[r²SCAN] Ba2LuBiAu2Te6 (C2/m) (remark: doubtful: it includes the strain energy of another functional's geometry): E_f = -1.08 eV per atom
[MACE-MPA-0 (machine-learned potential)] ZrCuGe (P4/nmm, no. 129): E_f = -0.60 eV per atom
[r²SCAN] V6SnPb (Pm-3): E_f = 0.03 eV per atom
[vdW-DF3-opt1] LaPd2GeSb (P4/nmm): E_f = -0.90 eV per atom